Computed values

RPBE//rev-vdW-DF2 predicts that the Cu(111) surface with a 2,4-pentanedionate adlayer (1.41 nm² cell, acac: acetylacetonate) (remark: not checked against measurements) has a coverage-dependent average formation energy per adsorbate, θ = 5.0 nm⁻², relative to CH4, H2O and H2 in the gas phase of 8.05 eV.

RPBE//rev-vdW-DF2 predicts that a layer of adsorbed CH3O on the Si-terminated PtSi(011) slab (axes labelled so that b < a < c) (supercell area of 1.58 nm²) (remark: not checked against measurements; the surface itself rearranges; at best metastable in rev-vdW-DF2; may be far too high, as forms that rebuild the surface were set aside) has a coverage-dependent average formation energy per adsorbate, θ = 8.9 nm⁻², relative to CH4, H2O and H2 in the gas phase of 0.96 eV.